Q: What does PET-OMat-S (machine-learned potential) give for GeSb [Fm3̄m]?
A: The bulk modulus is 66 GPa.

Q: What does DFT-r2SCAN give for CaSrO₄ [I422] (uniaxially strained by -1.5% along [001])?
A: The lowest optical phonon at the zone centre (negative if imaginary) is 171.5 cm⁻¹.

Task: estimate the DFT-r2SCAN result for Cd3Zn2S3Se2 [Cm].
Answer: lattice constant a 13.59 Å, lattice constant b 4.074 Å, lattice constant c 10.01 Å, density 4.962 g/cm³, mean distance to the nearest neighbour 2.423 Å and β of the conventional cell 119.3 °

Q: What does rigid-ion Morse (force field) give for MgZnO2 [P4/mmm] (-0.75% biaxial strain in the (100) plane)?
A: The energy relative to the unstrained cell is 1.197 meV/atom and the mean in-plane stress, positive in tension is -2.778 GPa.

Task: estimate the DFT-PBEsol result for Zr₂TiGeO₈ [Cm] (+1% (100) biaxial strain).
Answer: calculated smallest direct gap 3.564 eV

Q: What does BLYP give for CaLaRu₂O₆ [Fm3̄m] (remark: doubtful: it includes the strain energy of another functional's geometry)?
A: The formation energy is -2.10 eV per atom.

Q: What does DFT-PBE give for TaFeAs [Pnma]?
A: The largest spin moment on one atom is 0.000 μB.

When RuS2 (Pa-3) is measured, the smallest direct gap is 1.85 eV.
Task: estimate the DFT-PBE result for RuS₂ [Pnnm].
Answer: calculated smallest direct gap 1.595 eV